Simulation summary

Crystal & Symmetry & System & Functional & Remark & Result \\
\hline
tetragonal SrIr₂Ge₂ & No. 139 & - & optB88-vdW & - & density of states N(E) averaged over approximately E_F ± 0.4 eV 0.283 states/eV per atom \\
monoclinic La₃Zn₈In₃ & No. 12 & - & HSE & - & density of states N(E) averaged over approximately E_F ± 0.4 eV 0.426 states/eV per atom \\
trigonal Rb₂NbF₆ & No. 164 & - & r2SCAN+rVV10 & - & density of states N(E) averaged over approximately E_F ± 0.4 eV 0.852 states/eV per atom \\
Na3HgF6 & R3 & - & WC & doubtful: the average over energy may be far from the value at the Fermi level itself, and can even change the other way & density of states N(E) averaged over approximately E_F ± 0.4 eV 0.549 states/eV per atom \\
tetragonal Ti₂Pt₉Zn & No. 123 & neutral Pt vacancy (site 1 of 4), 24-atom simulation cell & AM05 & - & density of states N(E) averaged over approximately E_F ± 0.4 eV 0.560 states/eV per atom \\
cubic IrSn₂ & No. 225 & substitutional Zn on the Sn site, 1 in every 16 substituted & SOGGA & - & density of states N(E) averaged over approximately E_F ± 0.4 eV 0.469 states/eV per atom \\
RhCoZnGa & F-43m & In substituting for Ga, 1 in 8 & GGA-PBEsol & - & density of states N(E) averaged over approximately E_F ± 0.4 eV 0.635 states/eV per atom \\
RhZn7 & Fm-3m & neutral Zn vacancy (next to 12 Zn), 32-atom cell & HSE & - & density of states N(E) averaged over approximately E_F ± 0.4 eV 0.294 states/eV per atom \\
monoclinic Mo₂Se₃Te & No. 6 & neutral Se vacancy (site 1 of 3), 24-atom simulation cell & r2SCAN+D3(BJ) & - & density of states N(E) averaged over approximately E_F ± 0.4 eV 0.344 states/eV per atom \\
trigonal TaSi₂ & No. 151 & substitutional Ru on the Ta site, 1 in every 9 substituted & r²SCAN & - & density of states N(E) averaged over approximately E_F ± 0.4 eV 0.258 states/eV per atom \\
monoclinic Sc₄SnGeSe₂ & No. 10 & - & GGA-PBEsol & - & density of states N(E) averaged over approximately E_F ± 0.4 eV 0.365 states/eV per atom; Sc₂GeSe–Sc₂SnSe mixing energy (R3̄m endmembers as reference) 19.07 meV/atom \\
cubic Nb₆PtAg & No. 200 & - & HSE & - & density of states N(E) averaged over approximately E_F ± 0.4 eV 0.842 states/eV per atom \\
La5CoAu2 & Pbam & - & MVS & - & density of states N(E) averaged over approximately E_F ± 0.4 eV 1.024 states/eV per atom \\
monoclinic Gd₃SbO₃ & No. 12 & substitutional Ba on the Gd site (site 2 of 3), Ba doping level: 16.7% & r²SCAN & not the ground state & density of states N(E) averaged over approximately E_F ± 0.4 eV 0.065 states/eV per atom; spin polarization near the Fermi level -0.04 %; total spin magnetic moment of the cell 34.98 μ_B; largest local magnetic moment (spin contribution) 6.914 μ_B \\
monoclinic Ca₂Pd₆Ga & No. 12 & - & GGA-PBEsol & - & density of states N(E) averaged over approximately E_F ± 0.4 eV 0.420 states/eV per atom \\
1T-VSe₂ & No. 164 & substitutional Sn on the vanadium site, 1 in every 9 substituted & rev-vdW-DF2 & not the ground state; doubtful & density of states N(E) averaged over approximately E_F ± 0.4 eV 0.663 states/eV per atom \\
orthorhombic HfZrN₂ & No. 59 & neutral N vacancy, 32-atom simulation cell & r²SCAN & - & density of states N(E) averaged over approximately E_F ± 0.4 eV 0.291 states/eV per atom \\
monoclinic NbW₂AlN₄ & No. 6 & neutral N vacancy (site 2 of 4), 32-atom simulation cell & r2SCAN+SOC & - & density of states N(E) averaged over approximately E_F ± 0.4 eV 0.316 states/eV per atom \\
Ti6CSb2 & P-62m & - & HSE & - & density of states N(E) averaged over approximately E_F ± 0.4 eV 0.565 states/eV per atom \\
Ti2CGe & R-3m & W substituting for Ti, 1 in 14 & DFT-LDA & - & density of states N(E) averaged over approximately E_F ± 0.4 eV 0.568 states/eV per atom \\
orthorhombic BaPd₄B & No. 62 & substitutional Pt on the Pd site (11-fold site), 1 in every 16 substituted & HSE03 & - & density of states N(E) averaged over approximately E_F ± 0.4 eV 0.244 states/eV per atom \\
monoclinic Sr₃Ag₈In₃ & No. 12 & neutral Sr vacancy (17-fold site), 28-atom simulation cell & r²SCAN & - & density of states N(E) averaged over approximately E_F ± 0.4 eV 0.410 states/eV per atom \\
orthorhombic MoP₂ & No. 36 & substitutional Lu on the Mo site, 1 in every 12 substituted & mBEEF & - & density of states N(E) averaged over approximately E_F ± 0.4 eV 0.226 states/eV per atom \\
orthorhombic Mg₃Sc₅MnSi₆ & No. 38 & dopants close together & r²SCAN & - & density of states N(E) averaged over approximately E_F ± 0.4 eV 0.390 states/eV per atom; spin polarization near the Fermi level 9.68 %; total spin magnetic moment of the cell 7.173 μ_B; largest local magnetic moment (spin contribution) 3.995 μ_B; pairwise interaction energy ΔE_int (positive = repulsive) -0.159 eV \\
hexagonal Ni₃Co & No. 194 & - & r²SCAN & - & density of states N(E) averaged over approximately E_F ± 0.4 eV 1.194 states/eV per atom; spin polarization near the Fermi level -77.08 %; shear modulus (VRH average) 85.46 GPa; E_Hill 227.1 GPa; elastic modulus C11 358.6 GPa; elastic modulus C12 181.0 GPa \\
Sr2Pd4SnSb3 & P-4m2 & - & HISS & - & density of states N(E) averaged over approximately E_F ± 0.4 eV 0.380 states/eV per atom \\
orthorhombic Mg₂NiGa₈ & No. 65 & substitutional Pb on the Ga site (site 2 of 3), 1 in every 24 substituted & N12 & - & density of states N(E) averaged over approximately E_F ± 0.4 eV 0.377 states/eV per atom \\
ZrCu5 & P6/mmm & Hf substituting for Zr, 1 in 6 & optB88-vdW & - & density of states N(E) averaged over approximately E_F ± 0.4 eV 0.693 states/eV per atom \\
Y6Rh5Pd & Cmmm & neutral Pd-on-Rh antisite (site 2 of 3), 36-atom cell & GGA-PBEsol & - & density of states N(E) averaged over approximately E_F ± 0.4 eV 0.498 states/eV per atom \\
CoNi2InSb & P-6m2 & neutral In interstitial, 30-atom cell & AM05 & - & density of states N(E) averaged over approximately E_F ± 0.4 eV 0.792 states/eV per atom \\
Ni₃GaTe₂ & - & substitutional Sn on the Ga site in a sheet, Sn doping level: 11.1% & r2SCAN+SOC & - & density of states N(E) averaged over approximately E_F ± 0.4 eV 0.593 states/eV per atom \\
monoclinic Hf₃Zr₃NbN₇ & No. 8 & substitutional Cl on the N site (site 5 of 7), 1 in every 21 substituted & r²SCAN & doubtful: the cell may not be fully relaxed & density of states N(E) averaged over approximately E_F ± 0.4 eV 0.338 states/eV per atom \\